Calculated properties

1. O vacancy near the interface of monoclinic HfO2 with its (001) face on amorphous SiO2, distance to interface 1 = 3.4 Å, in a-SiO2, Si coordination number 2: HISS (remark: one site in one model; shallow levels aren't counted) thermodynamically stable charge state at EF = E_VBM of monoclinic HfO2 2 e, defect charge state favoured when the Fermi level sits at the conduction-band minimum of m-HfO2 0.00 e